{"formula": "rhombohedral ordered PbS0.5Te0.5", "sg": "No. 166", "xc": "PBE", "E_f [eV atom⁻¹]": -0.46}
{"formula": "WO3", "sg": "Pm-3m", "observed": "WO3 (P21/c): electron mass = 0.9 m_e (298 K, approximate value)", "xc": "r2SCAN", "remark": "doubtful", "electron effective mass m* [m0]": 0.26}
{"formula": "tetragonal ordered Ru2Sb0.5P0.5", "sg": "No. 99", "xc": "PBEsol", "volume [A^3/atom]": 15.0}
{"formula": "hexagonal ReMoTe4", "sg": "No. 187", "xc": "r2SCAN", "remark": "doubtful: it includes the strain energy of another functional's geometry", "E_f [eV atom⁻¹]": -0.04}
{"formula": "InGaN2", "sg": "P3m1", "xc": "PBE", "remark": "doubtful: it includes the strain energy of another functional's geometry", "E_f [eV atom⁻¹]": -0.08}
{"formula": "cubic Cu4PtY", "sg": "No. 216", "xc": "PBE", "E_f [eV atom⁻¹]": -0.40}
{"formula": "trigonal Sn4NiAu3", "sg": "No. 164", "xc": "MACE-MPA-0 (machine-learned potential)", "bulk elastic modulus [GPa]": 79}
{"formula": "BeZnO2", "sg": "P3m1", "xc": "optB88-vdW", "E_f [eV atom⁻¹]": -2.18}
{"formula": "InSb", "sg": "Immm", "xc": "PBE", "DOS within ~0.2 eV of E_F [states/eV per atom]": 0.391, "average electron speed at the Fermi level [10⁵ m/s]": 12.43}
{"formula": "cubic lead(II) titanate", "sg": "No. 221", "case": "constrained to the PbHfO3 lattice", "xc": "GW (G0W0 from PBE)", "calculated minimum direct band gap [eV]": 2.709}
{"formula": "trigonal In8N5P3", "sg": "No. 156", "xc": "MS2", "calculated VBM–CBM gap [eV]": 0.00}
{"formula": "tetragonal hafnium germanate", "sg": "No. 115", "xc": "PBE", "remark": "doubtful", "hole effective mass (harmonic mean over directions) [m0]": 1.697}